First-principles data

An O atom (bonded to 3 In and 1 Ga; 3.70 Å from the defect) at interstitial H (charge -1; as a hydroxyl; nearest metals Ga at 2.4 Å, Ga at 2.5 Å, Ga at 2.7 Å, In at 2.8 Å and Ga at 2.9 Å) in non-crystalline InGaZnO4 was studied in LAK on r2SCAN geometries (remark: such values missed their lab check; a learned potential made the glass; it may ionize in a larger cell; metals trap two of the electrons, and in HSE06 such forms are almost never as stable as charge +1), where its ¹⁷O C_Q equals -2.34 MHz.